Computed values

amorphous In-Ga-Zn oxide (In:Ga:Zn = 4:1:1), O atom (bonded to 3 In; to 3 In and 1 Zn without the defect; 2.58 Å from the defect) at an O vacancy holding one H (charge +1; as H on metal; the missing O was bonded to 3 In; nearest metals In at 2.1 Å, In at 2.2 Å, In at 2.9 Å, In at 3.7 Å and In at 3.7 Å); LAK on r²SCAN geometries (remark: such values missed their lab check; a learned potential made the glass); nuclear quadrupole coupling constant C_Q of ¹⁷O: 4.45 MHz